With GGA-PBEsol, we obtain for MgHgZn2O4 [Ima2] a volume of 13.7 Å³/atom. Calculations on AlCNi3 [Pm-3m] (on the lattice of MgCNi3) with MACE-MPA-0 (machine-learned potential) yield a shear modulus (Hill average) of 61.65 GPa, a Young's modulus (Hill average) of 164.3 GPa, an elastic constant C11 of 292.2 GPa, an elastic constant C12 of 98.80 GPa and an elastic constant C44 of 45.24 GPa. With GGA-PBEsol, we obtain for Co4Fe2MnNi5 [#47] (+1.2% uniaxial strain parallel to [001]) a volume of 10.6 Å³/atom. With MACE-MPA-0+D3(BJ) (machine-learned potential), we obtain for SiCl3 [C2/m] (+4.5% shear strain between [010] and [100]) (remark: without LO-TO splitting) a highest zone-center phonon frequency of 602 cm-1.